formula & space group & system & theory & remark & result & experiment \\
\hline
intermetallic CaZrBi2 & R-3m, No. 166 & - & GGA-PBE & - & calculated band gap 0.00 eV & - \\
Ge3C & P2/m & neutral C interstitial, 32-atom cell, Ge-rich & GGA-PBE & - & formation energy E_f -1.09 eV & - \\
ordered AgBr0.5Cl0.5 & P4/mmm, No. 123 & - & r²SCAN & doubtful: it includes the strain energy of another functional's geometry & energy of mixing ΔE_mix (reference states: AgBr and AgCl, both in space group Fm-3m) 5.780 meV per atom & - \\
Ge4Si & C2/m & - & GGA-PBE & - & calculated gap between the highest occupied and lowest unoccupied levels 0.185 eV & - \\
ordered Ge0.9Si0.1 & Cm, No. 8 & neutral Va_Ge (site 4 of 9), 30-atom cell & optB88-vdW & doubtful & net spin magnetisation per cell 0.227 μB; max. atomic spin moment m_s 0.030 μB & - \\
ordered In0.75Ga0.25Te & P-1, No. 2 & - & PET-OMat-S (machine-learned potential) & - & frequency of the lowest Γ-point optical mode (negative values denote imaginary frequencies) 48.97 cm-1 & - \\
CuPt-ordered Ga0.5Al0.5As & - & Ge_As (next to 1 Al and 3 Ga), 1 in 14 & GGA-PBEsol & - & a-axis lattice constant 4.014 Å; cell length c 19.83 Å; average of the 4 shortest interatomic distances from the doping site 2.442 Å; relative change in volume per atom 0.253 % & - \\
indium gallium aluminum nitride (InGa2Al3N6) & P31m, No. 157 & - & r²SCAN+D3(BJ) & - & ε_∞ (isotropic average) 4.968; n_avg (long-wavelength limit, mean over directions) 2.229; optical anisotropy Δn (n_e − n_o) 0.045 & - \\
tantalum oxide (Ta2O5) & Pmmn, No. 59 & - & GGA-PBEsol & - & a-axis lattice constant 3.838 Å; lattice parameter b 12.99 Å; cell length c 3.869 Å; mass per unit volume 7.606 g/cm3; mean nearest-neighbour distance 1.914 Å; mean bond length at the Ta site for 6-fold coordination 1.989 Å & Ta2O5 (phase not stated): density = 8.2 g/cm³ (given as specific gravity) \\
NiSBr & Pmmn & sheet, 1 layer & optB88-vdW & - & density of states within about 0.2 eV of the Fermi energy 0.678 states/eV per atom & - \\
InAlN2 & P3m1 & neutral Al-on-In antisite (site 2 of 4), 48-atom cell, from the pure elements & SCAN & doubtful: it includes the strain energy of another functional's geometry & formation energy E_f -3.37 eV & - \\
ordered GeS0.5Te0.125Se0.375 & Cm, No. 8 & - & HSE & - & calculated band gap 1.12 eV & - \\
Zr4C3N & Pm-3m, No. 221 & - & GGA-PBEsol & - & mass per unit volume 6.900 g/cm3; mean nearest-neighbour distance 2.320 Å; a-axis lattice constant 4.639 Å; mean bond length at the N site for 6-fold coordination 2.320 Å; mean bond length at the C site for 6-fold coordination 2.320 Å & - \\
double perovskite Cs2AgInF6 & Fm-3m & - & PET-MAD-S 1.6 (machine-learned potential) & - & heat of formation -2.66 eV atom⁻¹ & - \\
copper zinc lead sulfide (Cu2ZnPbS4) & I-4, No. 82 & neutral Va_Zn, 32-atom cell, from the pure elements & PBE+D3 & doubtful: it includes the strain energy of another functional's geometry & formation energy E_f 2.50 eV & - \\
ordered NiSi0.5Ge0.5 & Pmc2_1, No. 26 & - & GGA-PBE & - & V/N 13.0 Å3/atom & - \\
BiSb3Se2Te4 & Cm & sheet, 3 layers & PBE+D3(BJ) & doubtful & VBM depth below vacuum 4.71 eV & - \\
cobalt nickel silicide (CoNi3Si4) & P2_1/m, No. 11 & (001) surface plane, 7.7 Å film & vdW-DF-cx & - & vacuum work function 5.22 eV & - \\
1T-FeCl2 & P-3m1 & - & rev-vdW-DF2 & - & density of states within about 0.2 eV of the Fermi energy 0.807 states/eV per atom; average Fermi velocity 1.470 10⁵ m/s; spin polarization near the Fermi level -100 %; max. atomic spin moment m_s 3.498 μB & FeCl2 (hexagonal, R-3m): ordered moment = 4.4 μB (for Fe, neutron diffraction) \\
Hf3Co2Ge3 & Cmcm & (001) surface, 6.6 Å film & r²SCAN & - & density of states within about 0.2 eV of the Fermi energy 0.909 states/eV per atom & - \\
intermetallic MgSc & P4/mmm, No. 123 & - & GGA-PBE & - & density of states within about 0.4 eV of the Fermi energy 1.075 states/eV per atom & - \\
C3GeSi6 & Cm, No. 8 & - & GFN1-xTB (tight binding) & - & density of states within about 0.4 eV of the Fermi energy 0.236 states/eV per atom & - \\
BiSb3Te6 & - & two-dimensional (2D) nanosheet & r²SCAN & - & electron affinity 4.17 eV & - \\
iron nickel hafnium oxide (FeNiHf2O6) & R3, No. 146 & - & CHGNet 0.3.0 (machine-learned potential) & - & V/N 11.8 Å3/atom & - \\